DFT results

The mean line of the regular As atoms inside the GaAs in a stack of HfO2-on-GaAs heterostructure with (110) substrate orientation was studied in PBEsol on HSE06 geometries (remark: one small model of the interface), where its standard deviation over atoms of the initial-state As 3d shift equals 0.05 eV.